{"formula": "FeCu4Se2S2", "sg": "Fmm2, orthorhombic", "xc": "rMS-RPBEl", "remark": "doubtful: it includes the strain energy of another functional's geometry", "formation energy [eV per atom]": -0.13}
{"formula": "ordered Hf0.5Ti0.5Ge2", "sg": "C2/m, monoclinic", "xc": "SOGGA", "remark": "doubtful: it includes the strain energy of another functional's geometry", "formation energy [eV per atom]": -0.43}
{"formula": "Zr-Au-Cu compound ZrAuCu", "sg": "I4mm, tetragonal", "xc": "PBEsol", "formation energy [eV per atom]": -0.39}
{"formula": "WFe2Al", "sg": "P4/mmm", "xc": "BLYP", "remark": "doubtful: it includes the strain energy of another functional's geometry", "formation energy [eV per atom]": -0.07}